DFT results

Task: estimate the r2SCAN+rVV10 result for amorphous germanium-antimony-selenium (13 at.% Ge, 5 at.% Sb and 82 at.% Se) (remark: a learned potential made the glass; its conductivities tend to be high).
Answer: minimum thermal conductivity at 300 K (Cahill-Pohl model) 0.23 W/(m K), Cahill–Pohl κ$_{min}$(T → ∞) 0.24 W/(m K), P-wave velocity V$_P$ 2.01 km/s and transverse speed of sound 1.07 km/s

Task: estimate the r2SCAN+rVV10 result for amorphous Hf$_{17.5}$Ta$_{8.6}$Si$_{5.7}$O$_{68.1}$ (remark: a learned potential made the glass).
Answer: minimum thermal conductivity at 300 K (Cahill-Pohl model) 0.83 W/(m K), Cahill–Pohl κ$_{min}$(T → ∞) 0.91 W/(m K), P-wave velocity V$_P$ 4.33 km/s and transverse speed of sound 2.35 km/s

Q: What does r2SCAN+rVV10 give for amorphous Hf$_{22.7}$Sc$_{12.8}$O$_{64.5}$ (remark: a learned potential made the glass)?
A: The minimum thermal conductivity at 300 K (Cahill-Pohl model) is 0.95 W/(m K), the Cahill–Pohl κ$_{min}$(T → ∞) is 1.1 W/(m K), the P-wave velocity V$_P$ is 4.98 km/s and the transverse speed of sound is 2.62 km/s.

Task: estimate the r2SCAN+rVV10 result for amorphous Si$_{25.6}$Na$_{8.7}$Ba$_{5.1}$O$_{60.6}$ (remark: a learned potential made the glass).
Answer: minimum thermal conductivity at 300 K (Cahill-Pohl model) 0.83 W/(m K), Cahill–Pohl κ$_{min}$(T → ∞) 0.90 W/(m K), P-wave velocity V$_P$ 4.55 km/s and transverse speed of sound 2.67 km/s

Q: What does r2SCAN+rVV10 give for amorphous Ge6Se94 (remark: a learned potential made the glass; its conductivities tend to be high)?
A: The minimum thermal conductivity at 300 K (Cahill-Pohl model) is 0.22 W/(m K), the Cahill–Pohl κ$_{min}$(T → ∞) is 0.22 W/(m K), the P-wave velocity V$_P$ is 1.94 km/s and the transverse speed of sound is 1.02 km/s.

Q: What does r2SCAN+rVV10 give for amorphous In$_{28}$Zn$_{15.1}$O$_{57}$ (remark: a learned potential made the glass)?
A: The minimum thermal conductivity at 300 K (Cahill-Pohl model) is 0.88 W/(m K), the Cahill–Pohl κ$_{min}$(T → ∞) is 0.97 W/(m K), the P-wave velocity V$_P$ is 4.89 km/s and the transverse speed of sound is 2.38 km/s.

Q: What does r2SCAN+rVV10 give for melt-quenched amorphous zinc tungsten oxide (Zn0.8W0.2O1.4) (remark: a learned potential made the glass)?
A: The minimum thermal conductivity at 300 K (Cahill-Pohl model) is 0.78 W/(m K), the Cahill–Pohl κ$_{min}$(T → ∞) is 0.84 W/(m K), the P-wave velocity V$_P$ is 4.21 km/s and the transverse speed of sound is 2.07 km/s.

Q: What does r2SCAN+rVV10 give for amorphous C:H (73 at.% C and 27 at.% H, mass density 2.521 g cm⁻³) (remark: a learned potential made the glass; the glass is under strong stress)?
A: The minimum thermal conductivity at 300 K (Cahill-Pohl model) is 2.0 W/(m K), the Cahill–Pohl κ$_{min}$(T → ∞) is 5.0 W/(m K), the P-wave velocity V$_P$ is 13.5 km/s and the transverse speed of sound is 7.95 km/s.

Q: What does r2SCAN+rVV10 give for amorphous germanium-tellurium-selenium (5 at.% Ge, 55 at.% Te and 40 at.% Se) (remark: a learned potential made the glass; its conductivities tend to be high)?
A: The minimum thermal conductivity at 300 K (Cahill-Pohl model) is 0.23 W/(m K), the Cahill–Pohl κ$_{min}$(T → ∞) is 0.24 W/(m K), the P-wave velocity V$_P$ is 2.15 km/s and the transverse speed of sound is 1.14 km/s.

Q: What does r2SCAN+rVV10 give for amorphous Zn$_{38.1}$In$_{9.5}$O$_{52.4}$ (remark: a learned potential made the glass)?
A: The minimum thermal conductivity at 300 K (Cahill-Pohl model) is 0.92 W/(m K), the Cahill–Pohl κ$_{min}$(T → ∞) is 1.0 W/(m K), the P-wave velocity V$_P$ is 5.09 km/s and the transverse speed of sound is 2.43 km/s.

Task: estimate the r2SCAN+rVV10 result for amorphous Sn$_{19.2}$Ga$_{10}$In$_{4.1}$Zn$_{3.7}$O$_{63.1}$ (remark: a learned potential made the glass).
Answer: minimum thermal conductivity at 300 K (Cahill-Pohl model) 0.99 W/(m K), Cahill–Pohl κ$_{min}$(T → ∞) 1.1 W/(m K), P-wave velocity V$_P$ 5.30 km/s and transverse speed of sound 2.74 km/s

Task: estimate the r2SCAN+rVV10 result for amorphous antimony-tellurium-selenium (39 at.% Sb, 21 at.% Te and 40 at.% Se) (remark: a learned potential made the glass; its conductivities tend to be high).
Answer: minimum thermal conductivity at 300 K (Cahill-Pohl model) 0.25 W/(m K), Cahill–Pohl κ$_{min}$(T → ∞) 0.25 W/(m K), P-wave velocity V$_P$ 2.24 km/s and transverse speed of sound 1.19 km/s

Q: What does r2SCAN+rVV10 give for amorphous Al$_{25.6}$La$_{7.2}$Y$_{7.2}$O$_{60}$ (remark: a learned potential made the glass)?
A: The minimum thermal conductivity at 300 K (Cahill-Pohl model) is 1.1 W/(m K), the Cahill–Pohl κ$_{min}$(T → ∞) is 1.3 W/(m K), the P-wave velocity V$_P$ is 6.22 km/s and the transverse speed of sound is 3.30 km/s.

Task: estimate the r2SCAN+rVV10 result for amorphous germanium-tellurium-selenium (20 at.% Ge, 72 at.% Te and 8 at.% Se) (remark: a learned potential made the glass; its conductivities tend to be high).
Answer: minimum thermal conductivity at 300 K (Cahill-Pohl model) 0.24 W/(m K), Cahill–Pohl κ$_{min}$(T → ∞) 0.24 W/(m K), P-wave velocity V$_P$ 2.23 km/s and transverse speed of sound 1.21 km/s

Q: What does r2SCAN+rVV10 give for amorphous C60H40 at 1.737 g/cm³ (remark: a learned potential made the glass)?
A: The minimum thermal conductivity at 300 K (Cahill-Pohl model) is 1.8 W/(m K), the Cahill–Pohl κ$_{min}$(T → ∞) is 2.7 W/(m K), the P-wave velocity V$_P$ is 8.80 km/s and the transverse speed of sound is 4.73 km/s.

Task: estimate the r2SCAN+rVV10 result for amorphous Ge44Se44Te12 (remark: a learned potential made the glass; its conductivities tend to be high).
Answer: minimum thermal conductivity at 300 K (Cahill-Pohl model) 0.32 W/(m K), Cahill–Pohl κ$_{min}$(T → ∞) 0.32 W/(m K), P-wave velocity V$_P$ 2.58 km/s and transverse speed of sound 1.41 km/s